Compound & Space group & Theory & Volume [Å³/atom] \\
\hline
InCr$_2$VO$_6$ & R3 & r²SCAN+U & 10.5 \\